{"compound": "tetragonal Nb3Mn2Pd", "space_group": "I4_1/amd", "method": "r²SCAN", "bulk modulus [GPa]": 154}